Computed values

At the PBEsol level, Nb at the vanadium position in monoclinic Mn2V2O7 (manganese pyrovanadate) (C2/m, No. 12) (substituted fraction x = 1/6) shows a cell length a of 6.307 angstrom, a lattice parameter b of 8.657 angstrom, a unit-cell edge length c of 5.065 angstrom, a doped-site bond distance d_avg, averaged over the 4 nearest neighbours of 1.865 angstrom and a relative change in mean atomic volume of 2.447 %.
At the PBEsol level, trigonal HgZnS2 (P3m1, No. 156) shows a cell length a of 3.948 angstrom and a unit-cell edge length c of 6.579 angstrom.
According to PBE, monoclinic Ge2STe (Pm, No. 6) has a cell length a of 4.329 angstrom, a lattice parameter b of 4.009 angstrom and a unit-cell edge length c of 6.102 angstrom.
According to PBEsol, SnSi3C2Ge2 (P3m1) has a cell length a of 3.596 angstrom and a unit-cell edge length c of 12.10 angstrom.
According to PBEsol, orthorhombic K2Ag8Te3Se3 (Pmm2, No. 25) has a cell length a of 4.295 angstrom, a lattice parameter b of 10.50 angstrom and a unit-cell edge length c of 8.674 angstrom.
According to PBE+D3(BJ), monoclinic YNbSe4 (P2/m, No. 10) has a cell length a of 5.875 angstrom, a lattice parameter b of 3.694 angstrom, a unit-cell edge length c of 6.665 angstrom, a crystallographic density Dx of 5.715 g/cc, an average distance from each atom to its closest neighbor of 2.625 angstrom and a lattice parameter β (conventional cell) of 91.06 °.
According to r²SCAN, Sn substituting for In (next to 3 As and 1 P) in In2Ga2PAs3 (R3m) (1 in 8) has a cell length a of 4.144 angstrom, a unit-cell edge length c of 40.65 angstrom, a doped-site bond distance d_avg, averaged over the 4 nearest neighbours of 2.599 angstrom and a relative change in mean atomic volume of 1.027 %.
Measurements on Na4OBr2 (I4/mmm) find a = 4.521, c = 14.908 Å (anti-K2NiF4 type). According to LDA, tetragonal Na4OBr2 (I4/mmm, No. 139) has a cell length a of 4.399 angstrom and a unit-cell edge length c of 14.51 angstrom.
According to PBEsol, P substituting for O in CdO (Fm-3m) (1 in 16) has a cell length a of 4.738 angstrom, a doped-site bond distance d_avg, averaged over the 6 nearest neighbours of 2.507 angstrom and a relative change in mean atomic volume of 3.301 %.
At the PBEsol level, Cl substituting for S (site 2 of 2) in α-NaS (P-62m) (8.33% Cl) shows a cell length a of 7.561 angstrom, a unit-cell edge length c of 5.286 angstrom, a ⟨dNN⟩ at the dopant site of 2.817 angstrom and a relative change in mean atomic volume of -0.392 %.
According to LDA, rhombohedral Hf2IrAgSn2 (R3m, No. 160) has a cell length a of 4.454 angstrom and a unit-cell edge length c of 21.75 angstrom.
According to PBEsol, S at the N position in B1 indium nitride (substituted fraction x = 1/16) has a cell length a of 4.714 angstrom, a doped-site bond distance d_avg, averaged over the 6 nearest neighbours of 2.520 angstrom and a relative change in mean atomic volume of 4.408 %.
According to PBEsol, cubic ScZrCo4 (F-43m, No. 216) has a cell length a of 6.766 angstrom.
According to r²SCAN, As at the S position in B4 magnesium sulfide (x_As = 4.17%) has a cell length a of 4.047 angstrom, a unit-cell edge length c of 6.422 angstrom, a doped-site bond distance d_avg, averaged over the 4 nearest neighbours of 2.601 angstrom and a relative change in mean atomic volume of 0.894 %.
At the PBE level, orthorhombic TiFe3Co2 (Cmmm, No. 65) (remark: doubtful) shows a cell length a of 4.023 angstrom, a lattice parameter b of 12.21 angstrom, a unit-cell edge length c of 2.956 angstrom, a crystallographic density Dx of 7.622 g/cc, an average distance from each atom to its closest neighbor of 2.474 angstrom and a min. internuclear distance of 2.463 angstrom.
According to PBE+D3(BJ), P at the Te position in trigonal WMoSe3Te (P3m1, No. 156) (substituted fraction x = 1/4) has a cell length a of 3.317 angstrom, a unit-cell edge length c of 12.84 angstrom, a doped-site bond distance d_avg, averaged over the 3 nearest neighbours of 2.401 angstrom and a relative change in mean atomic volume of -2.106 %.
According to PBE, orthorhombic PtPdSi2 (Pmc21, No. 26) has a cell length a of 3.553 angstrom, a lattice parameter b of 6.093 angstrom, a unit-cell edge length c of 5.642 angstrom, a crystallographic density Dx of 9.725 g/cc, an average distance from each atom to its closest neighbor of 2.451 angstrom and a min. internuclear distance of 2.434 angstrom.
When Si (P63/mmc) is measured, a = 3.8, c = 6.28 Å (δ, hP4, metastable, decompressed from β-Si). When Si (diamond, Fd-3m) is measured, the density is 2328 kg/m³ (298 K). At the PBEsol level, lonsdaleite silicon shows a cell length a of 3.827 angstrom, a unit-cell edge length c of 6.325 angstrom, a crystallographic density Dx of 2.325 g/cc, an average distance from each atom to its closest neighbor of 2.349 angstrom and a closest contact distance among atoms other than hydrogen of 2.349 angstrom.
According to PBE, hexagonal ReFeAs (P-62m, No. 189) has a cell length a of 5.914 angstrom and a unit-cell edge length c of 3.918 angstrom.
At the r²SCAN level, trigonal TaSiC2 (P3m1, No. 156) shows a cell length a of 3.214 angstrom and a unit-cell edge length c of 21.90 angstrom.
According to r2SCAN+D3(BJ), orthorhombic TaNbW2Se8 (Pmm2, No. 25) has a cell length a of 3.373 angstrom, a lattice parameter b of 12.95 angstrom and a unit-cell edge length c of 5.857 angstrom.
At the PBEsol level, Al2Cu (Cmcm) shows a cell length a of 3.775 angstrom, a lattice parameter b of 11.67 angstrom and a unit-cell edge length c of 3.877 angstrom.
According to PBE, Cl at the Br position in a sheet of Y2C2IBr (substituted fraction x = 1/4) has a cell length a of 3.842 angstrom, a lattice parameter b of 7.155 angstrom, a height difference Δz between the highest and lowest atoms of 6.816 angstrom, a doped-site bond distance d_avg, averaged over the 3 nearest neighbours of 2.830 angstrom and a relative change in area per atom of -0.550 %.
At the r²SCAN level, tetragonal Si3C (P-4m2, No. 115) shows a cell length a of 3.427 angstrom and a unit-cell edge length c of 5.000 angstrom.